1. MoO₂I₂(a) → MoO₂I(a) + I(a) on the Mo(110) surface with a preadsorbed aluminum density of 14.3 atoms/nm², slab cell with a surface area of 1.12 nm²: harmonic transition-state theory on rev-vdW-DF2 (remark: this method missed its lab check on clean surfaces' barriers; it may split as it lands; may be too fast, as any rise to the separated fragments isn't counted) log10 k_fwd (s⁻¹) at 200 °C 7.8, log10 k_fwd (s⁻¹) at 300 °C 8.5, log10 k_fwd (s⁻¹) at 400 °C 9.0
2. surface reaction O₃_ads → O₂_ads + O_ads on Ir(111) with 2.9 × 10¹⁴ cm⁻² of preadsorbed PF₃, slab cell with a surface area of 1.03 nm²: harmonic transition-state theory on RPBE//rev-vdW-DF2 (remark: a stray imaginary mode, so a lower structure may lie near; an adsorbed state may be short-lived; it may split as it lands; no saddle, as the path falls straight to the products) log10 k_fwd (s⁻¹) at 200 °C 12.2, log10 k_fwd (s⁻¹) at 300 °C 12.2, log10 k_fwd (s⁻¹) at 400 °C 12.2
3. reaction Zr(CH3O)(MeCp)2(CH3)* → Zr(CH3O)(MeCp)2(CH2)* + H* on Al-terminated D023-ZrAl3(110): harmonic transition-state theory on RPBE//rev-vdW-DF2 (remark: the reactant is unbound in this method, so this means little) log10 k_fwd (s⁻¹) at 200 °C 4.6, log10 k_fwd (s⁻¹) at 300 °C 6.0, log10 k_fwd (s⁻¹) at 400 °C 7.0
4. Si₃H₈* dissociation into SiH₃SiH₂* + SiH₃* on the silicon-terminated (210) surface of HfSi (b < c < a setting): harmonic transition-state theory on optB88-vdW//rev-vdW-DF2 (remark: the same calculation in rev-vdW-DF2 missed its lab check on barriers; an adsorbate has partly split) log10 k_fwd (s⁻¹) at 200 °C 11.5, log10 k_fwd (s⁻¹) at 300 °C 11.7, log10 k_fwd (s⁻¹) at 400 °C 11.8, lg(k_rev/s⁻¹) at 300 °C, site-normalised, unit coverages 7.3
5. cleavage of chlorine from surface-bound AlCl₂F, with AlClF and Cl both staying adsorbed, on Ni₂Al₃(10-11) terminated by aluminum: harmonic transition-state theory on r2SCAN+rVV10//rev-vdW-DF2 (remark: the same calculation in rev-vdW-DF2 missed its lab check on barriers) log10 k_fwd (s⁻¹) at 200 °C 7.7, log10 k_fwd (s⁻¹) at 300 °C 8.6, log10 k_fwd (s⁻¹) at 400 °C 9.3, lg(k_rev/s⁻¹) at 300 °C, site-normalised, unit coverages 9.9, common logarithm of the reaction probability per molecule striking the surface from the gas at 300 °C 0.0
6. reaction cyclo[C(CH2CH3)(Si)CHCHCHCH]* → (EtCp)* + Si* on Co/Si-terminated CoSi2(110): harmonic transition-state theory on rev-vdW-DF2 (remark: this method missed its lab check on barriers) log10 k_fwd (s⁻¹) at 200 °C 6.4, log10 k_fwd (s⁻¹) at 300 °C 7.5, log10 k_fwd (s⁻¹) at 400 °C 8.3, lg(k_rev/s⁻¹) at 300 °C, site-normalised, unit coverages 7.5
7. the reaction Hf(MeCp)(NH)* + H* → Hf(NH)* + MeCpH* on Hf/N-terminated HfN(100), MeCpH: 1-methylcyclopentadiene: harmonic transition-state theory on optB88-vdW//rev-vdW-DF2 (remark: the same calculation in rev-vdW-DF2 missed its lab check on barriers; the saddle is only one stage's, and another may be higher; a lower path, on which other bonds change too, may exist; DFT didn't follow the whole path) 200 °C forward rate constant per site at unit coverages, log10(k/s⁻¹) -12.0, 300 °C forward rate constant per site at unit coverages, log10(k/s⁻¹) -7.9, 400 °C forward rate constant per site at unit coverages, log10(k/s⁻¹) -4.9, lg(k_rev/s⁻¹) at 300 °C, site-normalised, unit coverages 7.7
8. the reaction Ru(dmbd)(CO)3* → Ru(CH3C(CH)C(CH2)CH3)(CO)3* + H* on Ru(10-15) precovered with 5.9 CO per nm², 1.69 nm² cell, dmbd: 2,3-dimethylbutadiene: harmonic transition-state theory on RPBE//rev-vdW-DF2 (remark: may be too fast, as any rise to the separated fragments isn't counted) log10 k_fwd (s⁻¹) at 200 °C 7.2, log10 k_fwd (s⁻¹) at 300 °C 8.4, log10 k_fwd (s⁻¹) at 400 °C 9.2
9. reaction AlCpCl2* → AlCpCl* + Cl* on Al/Cu-terminated θ-CuAl2(101): harmonic transition-state theory on r2SCAN+rVV10//rev-vdW-DF2 (remark: the same calculation in rev-vdW-DF2 missed its lab check on barriers) log10 k_fwd (s⁻¹) at 200 °C 11.9, log10 k_fwd (s⁻¹) at 300 °C 12.1, log10 k_fwd (s⁻¹) at 400 °C 12.2, lg(k_rev/s⁻¹) at 300 °C, site-normalised, unit coverages 11.9, common logarithm of the reaction probability per molecule striking the surface from the gas at 300 °C 0.0
10. reaction SiH₃N(CH₃)₂* → N(CH₃)₂* + SiH₃* on Si-terminated tetragonal MoSi₂(112) precovered with 8.1 Cl per nm², slab cell with a surface area of 1.24 nm²: harmonic transition-state theory on rev-vdW-DF2 (remark: this method missed its lab check on clean surfaces' barriers; the surface itself rearranges; the layer has a lower arrangement that the search missed; the layer rearranges into a higher form than its reference, and a lower one may exist; may include a further rebuilding of the surface; may be too fast, as any rise to the separated fragments isn't counted) log10 k_fwd (s⁻¹) at 200 °C -22.9, log10 k_fwd (s⁻¹) at 300 °C -17.1, log10 k_fwd (s⁻¹) at 400 °C -13.0
11. reaction Si₂H₆* + Cl* → SiH₃SiH₂* + HCl* on Co/Si-terminated CoSi(100) precovered with 8.5 Cl per nm², slab cell with a surface area of 1.17 nm²: harmonic transition-state theory on optB88-vdW//rev-vdW-DF2 (remark: the same calculation in rev-vdW-DF2 missed its lab check on clean surfaces' barriers; the surface itself rearranges; it may split as it lands; the layer rearranges into a higher form than its reference, and a lower one may exist) 200 °C forward rate constant per site at unit coverages, log10(k/s⁻¹) -9.8, 300 °C forward rate constant per site at unit coverages, log10(k/s⁻¹) -6.2, 400 °C forward rate constant per site at unit coverages, log10(k/s⁻¹) -3.7
12. reaction Ta(N(CH3)2)5* + H* → Ta(N(CH3)2)4* + HN(CH3)2* on N-terminated ε-TaN(10-11): harmonic transition-state theory on optB88-vdW//rev-vdW-DF2 (remark: the same calculation in rev-vdW-DF2 missed its lab check on barriers; the barrier may be far too high, as the path may not begin at the reactant's lowest pose; only an estimate, as no saddle converged) 200 °C forward rate constant per site at unit coverages, log10(k/s⁻¹) -4.0, 300 °C forward rate constant per site at unit coverages, log10(k/s⁻¹) -0.8, 400 °C forward rate constant per site at unit coverages, log10(k/s⁻¹) 1.4, lg(k_rev/s⁻¹) at 300 °C, site-normalised, unit coverages -14.8
13. reaction IrF* → Ir* + F* on Al/Ir-terminated IrAl(110) precovered with 15.6 Al per nm², slab cell with a surface area of 1.02 nm²: harmonic transition-state theory on r2SCAN+rVV10//rev-vdW-DF2 (remark: the same calculation in rev-vdW-DF2 missed its lab check on clean surfaces' barriers; no saddle, as the path falls straight to the products) log10 k_fwd (s⁻¹) at 200 °C 9.7, log10 k_fwd (s⁻¹) at 300 °C 10.1, log10 k_fwd (s⁻¹) at 400 °C 10.5
14. the reaction MoH2(NH3)Cp2* → MoH(NH3)Cp2* + H* on Mo/N-terminated β-Mo2N(001): harmonic transition-state theory on optB88-vdW//rev-vdW-DF2 (remark: the same calculation in rev-vdW-DF2 missed its lab check on barriers; an adsorbate's ring lies on the surface, and has nearly left its metal; the barrier may be far too high, as the path may not begin at the reactant's lowest pose) log10 k_fwd (s⁻¹) at 200 °C 6.1, log10 k_fwd (s⁻¹) at 300 °C 7.6, log10 k_fwd (s⁻¹) at 400 °C 8.6, lg(k_rev/s⁻¹) at 300 °C, site-normalised, unit coverages 8.7
15. reaction SiF₄* → SiF₃* + F* on Si-terminated PtSi(011) (axes b < a < c) precovered with 10.1 Si per nm², slab cell with a surface area of 1.58 nm²: harmonic transition-state theory on optB88-vdW//rev-vdW-DF2 (remark: the same calculation in rev-vdW-DF2 missed its lab check on clean surfaces' barriers) log10 k_fwd (s⁻¹) at 200 °C 3.3, log10 k_fwd (s⁻¹) at 300 °C 4.7, log10 k_fwd (s⁻¹) at 400 °C 5.7, lg(k_rev/s⁻¹) at 300 °C, site-normalised, unit coverages -1.1, common logarithm of the reaction probability per molecule striking the surface from the gas at 300 °C -7.6
16. reaction Me-amd* → CH3NC(CH3)NCH2* + H* on Ni/Si-terminated NiSi(010) (axes b < a < c), Me-amd: N,N'-dimethylacetamidinate: harmonic transition-state theory on r2SCAN+rVV10//rev-vdW-DF2 (remark: the same calculation in rev-vdW-DF2 missed its lab check on barriers; the barrier may be too low, as DFT didn't follow the whole path) log10 k_fwd (s⁻¹) at 200 °C 1.8, log10 k_fwd (s⁻¹) at 300 °C 3.6, log10 k_fwd (s⁻¹) at 400 °C 5.0, lg(k_rev/s⁻¹) at 300 °C, site-normalised, unit coverages -1.3
17. reaction Cu(CF2C(O)CHC(CF3)O)(cod)* → Cu(CF2C(O)CHC(CF3)O)* + cod* on Al/Cu-terminated η2-CuAl(001) (axes b < c < a), cod: 1,5-cyclooctadiene: harmonic transition-state theory on optB88-vdW//rev-vdW-DF2 (remark: the same calculation in rev-vdW-DF2 missed its lab check on barriers; only an estimate, as no saddle converged) log10 k_fwd (s⁻¹) at 200 °C 3.1, log10 k_fwd (s⁻¹) at 300 °C 4.8, log10 k_fwd (s⁻¹) at 400 °C 6.1, lg(k_rev/s⁻¹) at 300 °C, site-normalised, unit coverages 1.2
18. reaction ScCp2Cl* → Sc(cyclo[CCHCHCHCH])CpCl* + H* on Al/Sc-terminated Al3Sc(111) precovered with 6.9 Cl per nm², slab cell with a surface area of 2.03 nm²: harmonic transition-state theory on rev-vdW-DF2 (remark: this method missed its lab check on clean surfaces' barriers; an adsorbed state may be short-lived; may be too fast, as any rise to the separated fragments isn't counted) log10 k_fwd (s⁻¹) at 200 °C 1.4, log10 k_fwd (s⁻¹) at 300 °C 3.2, log10 k_fwd (s⁻¹) at 400 °C 4.5
19. cleavage of hydrogen from surface-bound AlH₂Cl, with AlHCl and H both staying adsorbed, on NiAl(100) terminated by aluminum: harmonic transition-state theory on RPBE//rev-vdW-DF2 log10 k_fwd (s⁻¹) at 200 °C 9.9, log10 k_fwd (s⁻¹) at 300 °C 10.5, log10 k_fwd (s⁻¹) at 400 °C 10.9, lg(k_rev/s⁻¹) at 300 °C, site-normalised, unit coverages 8.1, common logarithm of the reaction probability per molecule striking the surface from the gas at 300 °C 0.0
20. reaction Me-amd* → CH3CNCH3* + CH3N* on Sc/Si-terminated ScSi(010) (axes c < a < b), Me-amd: N,N'-dimethylacetamidinate: harmonic transition-state theory on r2SCAN+rVV10//rev-vdW-DF2 (remark: the same calculation in rev-vdW-DF2 missed its lab check on barriers; the surface itself rearranges; the barrier may be too low, as DFT didn't follow the whole path) log10 k_fwd (s⁻¹) at 200 °C -5.7, log10 k_fwd (s⁻¹) at 300 °C -2.6, log10 k_fwd (s⁻¹) at 400 °C -0.3, lg(k_rev/s⁻¹) at 300 °C, site-normalised, unit coverages 3.6
21. reaction Rh(EtCp)(chd)* + O* → Rh(cyclo[C(CHCH3)CHCHCHCH])(chd)* + OH* on Rh(100), chd: 1,3-cyclohexadiene: harmonic transition-state theory on rev-vdW-DF2 (remark: this method missed its lab check on barriers) 200 °C forward rate constant per site at unit coverages, log10(k/s⁻¹) 4.5, 300 °C forward rate constant per site at unit coverages, log10(k/s⁻¹) 5.9, 400 °C forward rate constant per site at unit coverages, log10(k/s⁻¹) 6.9
22. reaction Ru(Me-amd)* → Ru* + Me-amd* on Al/Ru-terminated RuAl(110), Me-amd: N,N'-dimethylacetamidinate: harmonic transition-state theory on optB88-vdW//rev-vdW-DF2 (remark: the same calculation in rev-vdW-DF2 missed its lab check on barriers) log10 k_fwd (s⁻¹) at 200 °C 4.5, log10 k_fwd (s⁻¹) at 300 °C 5.6, log10 k_fwd (s⁻¹) at 400 °C 6.5, lg(k_rev/s⁻¹) at 300 °C, site-normalised, unit coverages 8.2
23. CH₃CH* + O* -> CH₃C* + OH* on Pt (111): harmonic transition-state theory on r2SCAN+rVV10//rev-vdW-DF2 (remark: the same calculation in rev-vdW-DF2 missed its lab check on barriers; the path may rise further; only an estimate, as no saddle converged) 200 °C forward rate constant per site at unit coverages, log10(k/s⁻¹) -0.7, 300 °C forward rate constant per site at unit coverages, log10(k/s⁻¹) 1.6, 400 °C forward rate constant per site at unit coverages, log10(k/s⁻¹) 3.3, lg(k_rev/s⁻¹) at 300 °C, site-normalised, unit coverages -5.7
24. AlI* → Al* + I* bond scission on Al/Rh-terminated RhAl (110) pre-covered with 8.9 O nm⁻², slab cell with a surface area of 1.01 nm²: harmonic transition-state theory on rev-vdW-DF2 (remark: this method missed its lab check on clean surfaces' barriers; the surface itself rearranges; may include a further rebuilding of the surface) log10 k_fwd (s⁻¹) at 200 °C 3.5, log10 k_fwd (s⁻¹) at 300 °C 5.0, log10 k_fwd (s⁻¹) at 400 °C 6.1, lg(k_rev/s⁻¹) at 300 °C, site-normalised, unit coverages 5.0